First-principles data

compound & system & theory & Bader charge of the reacting Sb atom at the transition state [e] & Bader charge of the reacting O atom at the transition state [e] & Bader charge of the reacting S atom at the transition state [e] & Bader charge of the reacting H atom at the transition state [e] \\
\hline
α-cristobalite SiO2(101) with 4.9 single silanols per nm² & reaction O-Sb(OEt)2* + H2S → O-Sb(OEt)(SH)* + EtOH (co-reactant's ligand exchange; following O-H* + Sb(OEt)3 → O-Sb(OEt)2* + EtOH; the grafted Sb is bonded to one O of the surface), 1.63 nm² cell & r2SCAN+rVV10 & 1.96 & -1.16 & -0.54 & 0.51 \\